Computed values

PET-MAD, on structures that it relaxed and DFT didn't predicts that the (100) surface of TaVO$_{5}$ (tantalum vanadium oxide) (#85) (remark: on (100), O next to Ta, H to O and V) has a barrier to splitting adsorbed H2O by a learned potential, which relaxed the structures of 0.27 eV and a transition-state energy for splitting H2O by a learned potential, which relaxed the structures of -0.98 eV.

PET-MAD, on structures that it relaxed and DFT didn't gives the (100) surface of Sc6Rh8Pb3 (P4/mmm) (remark: on the Sc7Rh8Pb2 side of (100), O nearest to Sc, H to Rh) a barrier to splitting adsorbed H2O by a learned potential, which relaxed the structures of 0.15 eV and a transition-state energy for splitting H2O by a learned potential, which relaxed the structures of -0.84 eV.

PET-MAD, on structures that it relaxed and DFT didn't gives the (111) surface of Re$_{2}$FeNi$_{12}$Ir$_{8}$B$_{6}$ (#225) (remark: on the Ir side of (111), O next to Fe, H to Fe and Ni) a barrier to splitting adsorbed H2O by a learned potential, which relaxed the structures of 0.72 eV and a transition-state energy for splitting H2O by a learned potential, which relaxed the structures of -0.03 eV.

PET-MAD, on structures that it relaxed and DFT didn't gives the (0001) surface of Zr$_{2}$SnN (zirconium tin nitride) (#194) (remark: on the Zr side of (0001), nearest to Zr) a barrier to splitting adsorbed H2O by a learned potential, which relaxed the structures of 0.29 eV and a transition-state energy for splitting H2O by a learned potential, which relaxed the structures of -0.43 eV.